Q: What does r²SCAN give for Cu4P6N12O [I-43m]?
A: The density is 4.076 g/cm³, the mean distance to the nearest neighbour is 1.707 Å, the lattice constant a is 7.982 Å and the mean distance from the Cu site to its 4 nearest neighbours is 2.031 Å.

Q: What does r²SCAN give for A15 V3Pt [Pm-3n] (+2% biaxial strain in the (001) plane)?
A: The density is 10.24 g/cm³, the mean distance to the nearest neighbour is 2.467 Å, the shortest distance from Pt to its first shell of neighbours is 2.667 Å, the longest distance from Pt to its first shell of neighbours is 2.725 Å and the strain normal to the (001) plane is -1.213 %.

Task: estimate the HSE06 result for cubic K2TeBr6 [Fm-3m] (-2% uniaxial strain along [001]).
Answer: density 3.558 g/cm³, mean distance to the nearest neighbour 2.945 Å, shortest distance from Br to its first shell of neighbours 2.690 Å, longest distance from Br to its first shell of neighbours 2.698 Å and mean transverse strain 0.759 %

Q: What does r²SCAN give for Ba2SrMgTe4 [P2/m]?
A: The density is 4.924 g/cm³, the mean distance to the nearest neighbour is 3.264 Å, the lattice constant a is 8.226 Å, the lattice constant b is 4.736 Å, the lattice constant c is 8.236 Å and the β of the conventional cell is 109.5 °.

Task: estimate the r²SCAN result for Mn2IrO4 [Imma] (Imma order with 62% unlike pairs) (remark: not the ground state).
Answer: density 7.553 g/cm³, mean distance to the nearest neighbour 1.962 Å, lattice constant a 5.809 Å, lattice constant b 8.196 Å and lattice constant c 6.762 Å

Task: estimate the r²SCAN result for Hf4CAs [I41md].
Answer: density 11.29 g/cm³, mean distance to the nearest neighbour 2.299 Å, lattice constant a 8.036 Å, lattice constant c 7.297 Å and mean distance from the As site to its 6 nearest neighbours 2.597 Å

Task: estimate the r²SCAN result for Sc5Ir4Ga [P4/mmm].
Answer: density 10.37 g/cm³, mean distance to the nearest neighbour 2.789 Å, lattice constant a 3.234 Å, lattice constant c 16.28 Å and mean distance from the Ir site to its 8 nearest neighbours 2.793 Å

Q: What does PBEsol give for Fe4CoSn2 [R-3m]?
A: The density is 9.189 g/cm³, the mean distance to the nearest neighbour is 2.480 Å, the lattice constant a is 4.159 Å, the lattice constant c is 18.81 Å and the mean distance from the Sn site to its 14 nearest neighbours is 2.812 Å.

Task: estimate the r²SCAN result for La2Ni4Al3Si [P-4m2].
Answer: density 5.995 g/cm³, mean distance to the nearest neighbour 2.566 Å, lattice constant a 4.212 Å, lattice constant c 9.703 Å and mean distance from the Ni site to its first shell of neighbours 2.419 Å

Task: estimate the r²SCAN result for ZnAl2GeO6 [P-6m2].
Answer: density 4.603 g/cm³, mean distance to the nearest neighbour 1.846 Å, lattice constant a 3.125 Å, lattice constant c 12.28 Å and mean distance from the Al site to its 6 nearest neighbours 2.038 Å

Q: What does r²SCAN give for IrCo2Ni2Si10 [R3m]?
A: The density is 5.952 g/cm³, the mean distance to the nearest neighbour is 2.303 Å, the lattice constant a is 3.802 Å, the lattice constant c is 47.36 Å and the mean distance from the Ir site to its 8 nearest neighbours is 2.438 Å.

Q: What does r²SCAN give for ZrPdPtTl [F-43m]?
A: The density is 13.51 g/cm³, the mean distance to the nearest neighbour is 2.878 Å, the lattice constant a is 6.647 Å and the mean distance from the Pt site to its 8 nearest neighbours is 2.878 Å.

Q: What does PBEsol give for Sn4Hg3PbSe2Te6 [Pm]?
A: The density is 8.009 g/cm³, the mean distance to the nearest neighbour is 2.980 Å, the lattice constant a is 7.490 Å, the lattice constant b is 4.352 Å, the lattice constant c is 14.28 Å and the β of the conventional cell is 100.5 °.

Q: What does r²SCAN give for TaNbIr [Fmmm]?
A: The density is 14.83 g/cm³, the mean distance to the nearest neighbour is 2.692 Å, the lattice constant a is 5.284 Å, the lattice constant b is 8.763 Å, the lattice constant c is 9.018 Å and the mean distance from the Ir site to its 10 nearest neighbours is 2.702 Å.

Q: What does r²SCAN give for WAlF6 [Fm-3m]?
A: The density is 4.732 g/cm³, the mean distance to the nearest neighbour is 1.827 Å, the lattice constant a is 7.697 Å and the mean distance from the W site to its 6 nearest neighbours is 2.054 Å.

Task: estimate the HSE06 result for Ca2CdPBi [Cmc2_1].
Answer: density 5.279 g/cm³, mean distance to the nearest neighbour 2.870 Å, lattice constant a 4.429 Å, lattice constant b 17.55 Å, lattice constant c 7.003 Å and mean distance from the P site to its 8 nearest neighbours 2.983 Å

Q: What does r²SCAN give for Nb3Si5C8 [P3m1]?
A: The density is 4.527 g/cm³, the mean distance to the nearest neighbour is 1.936 Å, the lattice constant a is 3.173 Å, the lattice constant c is 21.68 Å and the mean distance from the Nb site to its 4 nearest neighbours is 2.078 Å.

Q: What does r²SCAN give for KAsTe3 [Immm]?
A: The density is 4.577 g/cm³, the mean distance to the nearest neighbour is 2.828 Å, the lattice constant a is 8.077 Å, the lattice constant b is 8.112 Å, the lattice constant c is 11.00 Å and the mean distance from the Te site to its first shell of neighbours is 2.632 Å.

Task: estimate the r²SCAN result for Mo2RhPt [Cmmm].
Answer: density 13.68 g/cm³, mean distance to the nearest neighbour 2.716 Å, lattice constant a 5.432 Å, lattice constant b 8.061 Å, lattice constant c 2.716 Å and mean distance from the Mo site to its 12 nearest neighbours 2.761 Å

Task: estimate the PBEsol result for Sr2CoWO6 [Fm-3m] (+0.8% biaxial strain in the (001) plane).
Answer: density 6.965 g/cm³, mean distance to the nearest neighbour 2.102 Å, shortest distance from Sr to its first shell of neighbours 2.781 Å, longest distance from Sr to its first shell of neighbours 2.802 Å and strain normal to the (001) plane -0.725 %

Q: What does r2SCAN+rVV10 give for NbMo2Se2Te4 [P3m1]?
A: The density is 6.969 g/cm³, the mean distance to the nearest neighbour is 2.683 Å, the lattice constant a is 3.516 Å, the lattice constant c is 21.21 Å and the mean distance from the Nb site to its 6 nearest neighbours is 2.614 Å.

Q: What does r²SCAN give for NbAu7 [Fm-3m]?
A: The density is 17.30 g/cm³, the mean distance to the nearest neighbour is 2.923 Å, the lattice constant a is 8.267 Å and the mean distance from the Au site to its 12 nearest neighbours is 2.923 Å.

Q: What does HSE06 give for Pb3S2Te [C2/m] (Immm order)?
A: The density is 7.695 g/cm³ and the mean distance to the nearest neighbour is 2.994 Å.

Q: What does PBEsol give for ZnIn2PbAs4 [I-42m]?
A: The density is 6.092 g/cm³, the mean distance to the nearest neighbour is 2.535 Å, the lattice constant a is 6.006 Å, the lattice constant c is 12.12 Å and the mean distance from the Pb site to its 4 nearest neighbours is 2.722 Å.

Q: What does HSE06 give for Cs2BaIrO4 [I-4m2] (remark: not the ground state)?
A: The density is 6.557 g/cm³, the mean distance to the nearest neighbour is 2.307 Å, the lattice constant a is 6.699 Å, the lattice constant c is 7.440 Å and the mean distance from the Cs site to its first shell of neighbours is 2.975 Å.

Task: estimate the r2SCAN+rVV10 result for GaN [P6_3/mmc].
Answer: density 4.576 g/cm³, mean distance to the nearest neighbour 1.839 Å, lattice constant a 3.186 Å, lattice constant c 6.914 Å and mean distance from the Ga site to its 3 nearest neighbours 1.839 Å
In experiments on GaN (P63mc), the density is 6.076 g/cm³ (single crystal, 296 K, Archimedes).

Task: estimate the PBEsol result for SnC [P6_3mc].
Answer: density 6.817 g/cm³, mean distance to the nearest neighbour 2.178 Å, lattice constant a 3.556 Å, lattice constant c 11.63 Å and shortest distance from Sn to another atom 2.177 Å

Task: estimate the r²SCAN result for Ca8Li6AlCd [Cmmm].
Answer: density 1.737 g/cm³, mean distance to the nearest neighbour 3.342 Å, lattice constant a 7.889 Å, lattice constant b 15.73 Å, lattice constant c 7.729 Å and mean distance from the Li site to its 8 nearest neighbours 3.410 Å

Q: What does PBEsol give for AlCoNiCu [Pmmm]?
A: The density is 7.772 g/cm³, the mean distance to the nearest neighbour is 2.449 Å, the lattice constant a is 3.160 Å, the lattice constant b is 3.743 Å, the lattice constant c is 3.761 Å and the mean distance from the Al site to its 12 nearest neighbours is 2.519 Å.

Task: estimate the HSE06 result for Cd3Hg3S2Se4 [P3m1].
Answer: density 6.490 g/cm³, mean distance to the nearest neighbour 2.613 Å, lattice constant a 4.302 Å, lattice constant c 21.05 Å and mean distance from the Hg site to its 4 nearest neighbours 2.639 Å

Task: estimate the r²SCAN result for Mg5TeSe4 [Immm].
Answer: density 4.347 g/cm³, mean distance to the nearest neighbour 2.724 Å, lattice constant a 3.929 Å, lattice constant b 5.579 Å, lattice constant c 19.69 Å and mean distance from the Te site to its 6 nearest neighbours 2.877 Å

Q: What does r²SCAN give for CuB2SiO6 [R-3]?
A: The density is 4.254 g/cm³, the mean distance to the nearest neighbour is 1.492 Å, the lattice constant a is 4.496 Å, the lattice constant c is 14.00 Å and the mean distance from the Cu site to its 6 nearest neighbours is 2.123 Å.